DFT results

When Al1 Au1 Cu3 Ga3 Zr4 (space group R3m, #160) is calculated with r2SCAN, the density is 7.407 g/cm³, the mean distance to the nearest neighbour is 2.599 Å, the lattice constant a is 8.557 Å, the lattice constant c is 10.48 Å, the mean distance from Au to its 8 nearest neighbours is 2.685 Å and the mean distance from Cu to its 8 nearest neighbours is 2.600 Å.
When the (110) surface of CoCuInBi (space group Pmc21) (12.9 Å film) is calculated with PBEsol, the density of states within about 0.2 eV of the Fermi level is 0.816 states/eV per atom.
When the (11-20) facet of Pb3 Se2 Te1 (space group P-3m1, #164) (8.8 Å thick film) is calculated with vdW-DF2, the electron affinity is 4.08 eV.
When a (001) film of Rh4 Sr3 Zn2 (about 8 Å thick, orientation given in the ordered crystal's axes, with iridium in place of the outermost rhodium) is calculated with PBEsol, the spin polarisation near the Fermi level is -11.72 % and the largest spin moment on one atom is 0.249 μB.
We ran r2SCAN on Mg5 S6 Sr1 (space group C2/m, #12) and found that its hole mass (harmonic mean over directions) is 0.550 m_e.
When Au substituting for Pt (site 2 of 4) in TiPt4Ni3Si8 (space group Pm) (1 in 8) is calculated with HSE06 (remark: doubtful: it includes the strain energy of another functional's geometry), the substitution energy is 2.00 eV.
We ran SevenNet-l3i5 (machine-learned potential) on Ba1 Ni2 Si1 (space group P63/mmc, #194) and found that its energy of formation is -0.50 eV/atom.
When the (100) facet of Co2 Ni3 Pd2 (space group Imm2, #44) (3.9 Å thick film) is calculated with PBEsol, the density of states within about 0.2 eV of the Fermi level is 1.466 states/eV per atom, the spin polarisation near the Fermi level is -79.66 % and the largest spin moment on one atom is 2.048 μB.
We ran r2SCAN on the (110) facet of Ag1 Sc1 Zn2 (space group F-43m, #216) (6.8 Å thick film) and found that its density of states within about 0.2 eV of the Fermi level is 0.557 states/eV per atom.
We ran r2SCAN on a neutral native Tl interstitial in Cl5 Cs4 Tl1 (space group I4, #79) (periodic cell with 40 atoms) and found that its net spin moment of the cell is 1 μB and its largest spin moment on one atom is 0.187 μB.
We ran HSE12 on the (100) facet of O3 Sr1 (space group Aea2, #41) (14.7 Å thick film) and found that its ionization energy is 5.52 eV.
We ran PBEsol on B5 C1 Mo4 Sc4 (space group P1, #1) and found that its density of states within about 0.4 eV of the Fermi level is 0.482 states/eV per atom, its highest zone-centre vibration of the computed cell is 686.4 cm⁻¹ and its energy of mixing from Sc2Mo2C3 and Sc2Mo2B3 in the C2/m structure is 9.777 meV/atom.
We ran HSE06 on a neutral Rh-on-Ge antisite defect (site 3 of 3) in Ge4 Pd1 Rh3 Sr2 (space group P-4m2, #115) (30-atom supercell, referenced to the pure elements) (remark: doubtful: it includes the strain energy of another functional's geometry) and found that its defect formation energy is 1.80 eV.
We ran PBEsol on a neutral P vacancy (site 1 of 4) in InGa6P7 (space group Imm2) (28-atom cell, from the pure elements) and found that its defect formation energy is 3.33 eV.
We ran r2SCAN on the (11-20) surface of NiCu3Al (space group R3m) (7.8 Å film) and found that its net moment is 0.09 μB/atom.
We ran HSEsol on the (11-20) surface of CdInSbSe (space group R3m) (9.0 Å film) and found that its electron affinity is 3.83 eV.